Calculated properties

Compound, Space group, Method, Result
Ga2Al3As5, Cm, PET-OMAD-S (machine-learned potential), VRH shear modulus G 36.49 GPa; aggregate Young's modulus Y (VRH) 92.38 GPa; ν_VRH 0.266; empirical Vickers hardness estimate 5.510 GPa; polycrystalline longitudinal sound velocity 5.143 km/s; aggregate shear-wave velocity V_S 2.905 km/s
Pd5Ag7, C2/m, EAM (force field), VRH shear modulus G 37.77 GPa; aggregate Young's modulus Y (VRH) 103.2 GPa; ν_VRH 0.366; polycrystalline longitudinal sound velocity 4.005 km/s; aggregate shear-wave velocity V_S 1.840 km/s; θ_D from the mean sound velocity 245.2 K
Ni7Rh3, C2/m, MACE-MPA-0 (machine-learned potential), VRH shear modulus G 94.44 GPa; aggregate Young's modulus Y (VRH) 246.9 GPa; ν_VRH 0.307; polycrystalline longitudinal sound velocity 5.853 km/s; aggregate shear-wave velocity V_S 3.088 km/s; θ_D from the mean sound velocity 448.2 K
Ni3Pt, R-3m, MACE-MPA-0 (machine-learned potential), VRH shear modulus G 92.87 GPa; aggregate Young's modulus Y (VRH) 243.2 GPa; single-crystal elastic constant C11 292.3 GPa; single-crystal elastic constant C12 172.9 GPa; single-crystal elastic constant C44 124.9 GPa; ν_VRH 0.309
Zn3MgSe2TeS, Cm, r2SCAN, VRH shear modulus G 25.66 GPa; aggregate Young's modulus Y (VRH) 67.20 GPa; largest normal-mode wavenumber at the simulation cell's Brillouin-zone center 332.7 1/cm; mixing enthalpy with respect to Cmm2 MgZn3Se2Te2 and Cmm2 MgZn3Se2S2 16.29 meV/atom; ν_VRH 0.309; polycrystalline longitudinal sound velocity 4.475 km/s
Au3AgPd4V4, C2, PET-OMat-S (machine-learned potential), VRH shear modulus G 68.83 GPa; aggregate Young's modulus Y (VRH) 180.2 GPa; largest normal-mode wavenumber at the simulation cell's Brillouin-zone center 228.5 1/cm; mixing enthalpy with respect to C2/c VPdAu and C2/c VPdAg -2.010 meV/atom; ν_VRH 0.309; polycrystalline longitudinal sound velocity 4.536 km/s
Al6AuAg5Sc6, P3, PET-OMAD-S (machine-learned potential), VRH shear modulus G 35.26 GPa; aggregate Young's modulus Y (VRH) 93.72 GPa; largest normal-mode wavenumber at the simulation cell's Brillouin-zone center 313.8 1/cm; ν_VRH 0.329; polycrystalline longitudinal sound velocity 4.830 km/s; aggregate shear-wave velocity V_S 2.439 km/s
CdNa2STe, P3m1, PET-OMat-S (machine-learned potential), VRH shear modulus G 11.83 GPa; aggregate Young's modulus Y (VRH) 30.69 GPa; single-crystal elastic constant C11 50.27 GPa; single-crystal elastic constant C12 24.78 GPa; single-crystal elastic constant C13 14.05 GPa; single-crystal elastic constant C33 31.42 GPa
CuBS2, I-42d, MACE-MPA-0 (machine-learned potential), VRH shear modulus G 47.43 GPa; aggregate Young's modulus Y (VRH) 124.0 GPa; single-crystal elastic constant C11 155.0 GPa; single-crystal elastic constant C12 83.87 GPa; single-crystal elastic constant C13 85.79 GPa; single-crystal elastic constant C33 143.4 GPa
Ir2LaGe, I4_1/amd, MACE-MPA-0 (machine-learned potential), VRH shear modulus G 42.90 GPa; aggregate Young's modulus Y (VRH) 116.8 GPa; single-crystal elastic constant C11 190.4 GPa; single-crystal elastic constant C12 96.02 GPa; single-crystal elastic constant C13 120.8 GPa; single-crystal elastic constant C33 220.1 GPa
Ca4SrBaP2Sb2, I4mm, SevenNet-l3i5 (machine-learned potential), VRH shear modulus G 9.68 GPa; aggregate Young's modulus Y (VRH) 25.60 GPa; largest normal-mode wavenumber at the simulation cell's Brillouin-zone center 332.6 1/cm; mixing enthalpy with respect to P4mm BaCa2PSb and P4mm SrCa2PSb -1.207 meV/atom; ν_VRH 0.323; polycrystalline longitudinal sound velocity 3.494 km/s
RuV2, P-3m1, MACE-MPA-0 (machine-learned potential), VRH shear modulus G 94.46 GPa; aggregate Young's modulus Y (VRH) 251.3 GPa; single-crystal elastic constant C11 361.8 GPa; single-crystal elastic constant C12 174.7 GPa; single-crystal elastic constant C13 194.1 GPa; single-crystal elastic constant C33 369.0 GPa
Pb3SnSe4, C2/m, r2SCAN+rVV10, VRH shear modulus G 12.83 GPa; aggregate Young's modulus Y (VRH) 32.70 GPa; ν_VRH 0.275
MgRb2I4, I4/mmm, r2SCAN, VRH shear modulus G 5.92 GPa; aggregate Young's modulus Y (VRH) 15.59 GPa; single-crystal elastic constant C11 26.01 GPa; single-crystal elastic constant C12 6.08 GPa; single-crystal elastic constant C13 9.01 GPa; single-crystal elastic constant C33 27.14 GPa
Co2MnFe6, R-3, MEAM (force field), VRH shear modulus G 77.46 GPa; aggregate Young's modulus Y (VRH) 203.4 GPa; largest normal-mode wavenumber at the simulation cell's Brillouin-zone center 292.4 1/cm; mixing enthalpy with respect to P-3m1 Fe2Co and P-3m1 Fe2Mn -21.75 meV/atom; ν_VRH 0.313; polycrystalline longitudinal sound velocity 5.942 km/s
Ga2AuSc3, P4/mmm, PBEsol, VRH shear modulus G 41.03 GPa; aggregate Young's modulus Y (VRH) 107.5 GPa; single-crystal elastic constant C11 125.2 GPa; single-crystal elastic constant C12 81.22 GPa; single-crystal elastic constant C13 78.70 GPa; single-crystal elastic constant C33 119.8 GPa
SnCd2SiP4, I-4, SevenNet-l3i5 (machine-learned potential), VRH shear modulus G 23.78 GPa; aggregate Young's modulus Y (VRH) 62.69 GPa; single-crystal elastic constant C11 80.01 GPa; single-crystal elastic constant C12 47.27 GPa; single-crystal elastic constant C13 46.74 GPa; single-crystal elastic constant C33 75.28 GPa
NiCoRu2Ge4, Cm, PET-OMat-S (machine-learned potential), VRH shear modulus G 66.06 GPa; aggregate Young's modulus Y (VRH) 173.7 GPa; ν_VRH 0.315; polycrystalline longitudinal sound velocity 5.288 km/s; aggregate shear-wave velocity V_S 2.748 km/s; θ_D from the mean sound velocity 375.6 K
CaSr2BN3, P4/mmm, PBEsol, VRH shear modulus G 26.10 GPa; aggregate Young's modulus Y (VRH) 70.23 GPa; single-crystal elastic constant C11 150.6 GPa; single-crystal elastic constant C12 39.88 GPa; single-crystal elastic constant C13 50.40 GPa
Mn3Fe4, Fmm2, MEAM (force field), VRH shear modulus G 67.55 GPa; aggregate Young's modulus Y (VRH) 177.3 GPa; ν_VRH 0.312
CaGe3S4, Pm, rVV10, VRH shear modulus G 23.53 GPa; aggregate Young's modulus Y (VRH) 60.06 GPa; ν_VRH 0.276
Al4Ag2Cu3, Imm2, PET-OMat-S (machine-learned potential), VRH shear modulus G 28.42 GPa; aggregate Young's modulus Y (VRH) 78.06 GPa; largest normal-mode wavenumber at the simulation cell's Brillouin-zone center 289.9 1/cm; mixing enthalpy with respect to I4/mmm Cu5Al4 and I4/mmm Ag5Al4 42.21 meV/atom; ν_VRH 0.373; polycrystalline longitudinal sound velocity 4.673 km/s
NbTa2Ge2, P4/mbm, SevenNet-0 (machine-learned potential), VRH shear modulus G 33.59 GPa; aggregate Young's modulus Y (VRH) 94.20 GPa; single-crystal elastic constant C11 204.7 GPa; single-crystal elastic constant C12 119.7 GPa; single-crystal elastic constant C13 151.4 GPa; single-crystal elastic constant C33 192.8 GPa
CuScBaTe3, P2_1/m, SevenNet-l3i5+D3(BJ) (machine-learned potential), VRH shear modulus G 15.49 GPa; aggregate Young's modulus Y (VRH) 40.20 GPa; ν_VRH 0.298; polycrystalline longitudinal sound velocity 3.022 km/s; aggregate shear-wave velocity V_S 1.621 km/s; θ_D from the mean sound velocity 174.4 K